First-principles data

PET-OMat-S (machine-learned potential) gives As replacing Te (As_Te) in hexagonal TiMoS₂Te₂ (P6̄m2, hexagonal) (1 in 8) (remark: doubtful: it includes the strain energy of another functional's geometry) a substitution energy of 0.59 eV.
HSEsol predicts that the (11-20) surface of CdHgSSe (R3m) (6.4 Å film) has a calculated smallest direct gap of 1.958 eV.